Computed values

Ga₃PN₂ (space group Cmc2₁) by PBE -> atomic volume 14.3 Å3/atom
In₅AlN₆ (space group P3m1), neutral Alᵢ, 36-atom supercell, referenced to the pure elements by PBE+D3(BJ) (remark: doubtful: it includes the strain energy of another functional's geometry) -> ΔEf 2.69 eV